Computed values

Formula & Space group & Functional & Remark & Formation enthalpy [eV atom⁻¹] & expt. \\
\hline
Au4GeSiSb4 & Amm2 & DFT-PBE & - & 0.18 & - \\
NaMgGa$_2$Ge$_2$ & P3m1 & DFT-PBEsol & - & -0.11 & - \\
simple cubic BaBiO$_3$ & - & revTPSS & - & -1.89 & - \\
BaSb$_2$ & Pa-3 & PBE+D3(BJ) & - & -0.16 & - \\
CuPO$_2$H$_2$ & C2/m & PBE+D4 & - & -0.70 & - \\
PbGe$_3$ & P6$_3$mc & revPBE & doubtful: it includes the strain energy of another functional's geometry & 0.22 & - \\
MnZnTe$_2$ & R3m & SevenNet-0 (machine-learned potential) & not the ground state & -0.30 & - \\
Y2Al5In & I4/mmm & DFT-PBEsol & doubtful: it includes the strain energy of another functional's geometry & -0.43 & - \\
Ni$_5$AuSn$_2$ & Amm2 & DFT-PBE & doubtful: it includes the strain energy of another functional's geometry & -0.08 & - \\
ilmenite-type LiNbO$_3$ & - & DFT-r2SCAN & doubtful: it includes the strain energy of another functional's geometry & -2.68 & LiNbO3 (R3c): formation enthalpy -1338 kJ/mol \\
GeSi$_2$O$_6$ & C222 & DFT-PBEsol & doubtful: it includes the strain energy of another functional's geometry & -2.46 & - \\
Ge4SSe3 & P21 & rev-vdW-DF2 & - & -0.28 & - \\
MnCu$_2$Nb$_2$O$_8$ & C2/c & PBE+U & - & -2.22 & - \\
SrAl$_2$HfO$_6$ & I-42m & DFT-PBE & doubtful: it includes the strain energy of another functional's geometry & -3.00 & - \\
Ba$_2$SrTi$_3$O$_9$ & Cmmm & LAK & doubtful: it includes the strain energy of another functional's geometry & -3.47 & - \\
Sb2AlP2As & P3m1 & DFT-PBEsol & doubtful: it relaxed to a cell whose proportions differ from the given one's by over 8% & 0.06 & - \\
spinel CdGa2O4 & Fd-3m & DFT-PBEsol & doubtful: it includes the strain energy of another functional's geometry & -1.71 & formation enthalpy -324.1 kcal/mol (298 K) \\
W$_5$Ta & Cmmm & MACE-MPA-0 (machine-learned potential) & - & -0.04 & - \\
As$_2$STe$_2$ & R3m & PET-OMAD-S+D3(BJ) (machine-learned potential) & - & -0.06 & - \\
InBNAs & Pmm2 & DFT-PBEsol & - & -0.09 & - \\
Mn$_3$PtF$_8$ & P-42m & DFT-PBEsol & - & -1.67 & - \\
YAlBN$_3$ & P-3m1 & rVV10 & - & -0.07 & - \\
Sc$_2$YAlO$_6$ & P-6m2 & PW91 & doubtful: it includes the strain energy of another functional's geometry & -3.27 & - \\
Pb$_3$ZrTi$_2$O$_9$ & Cmmm & DFT-PBEsol & - & -2.44 & - \\
Ba$_8$Sb$_2$AsP & Amm2 & rSCAN & doubtful: it includes the strain energy of another functional's geometry & -0.96 & - \\
GeHf$_3$O$_8$ & R3m & DFT-PBEsol & - & -2.90 & - \\
NbZrTiO$_6$ & P3m1 & SevenNet-0 (machine-learned potential) & - & -2.83 & - \\
Ag$_4$In & P-6m2 & PET-OMat-S (machine-learned potential) & - & 0.02 & - \\
ZnSiN$_2$ & R3m & MACE-MPA-0 (machine-learned potential) & - & -0.54 & - \\
AlB$_5$N$_3$P$_3$ & Cm & DFT (LDA) & doubtful: it includes the strain energy of another functional's geometry & -0.50 & - \\
GaB$_5$P$_6$ & Cm & PET-OMAD-S (machine-learned potential) & - & -0.31 & - \\
chalcopyrite CuGaTe$_2$ & I-42d & PET-OMAD-S (machine-learned potential) & - & -0.22 & formation enthalpy -0.4358 eV/atom \\